rhombohedral AgBiSeTe [R3m, #160], +2.4% biaxial strain in (11-20), no Poisson relaxation by GGA-PBEsol => average distance from each atom to its closest neighbor 2.791 angstrom, shortest Te–neighbor distance in the first coordination shell 2.835 angstrom, longest Te bond length in the first coordination shell 2.848 angstrom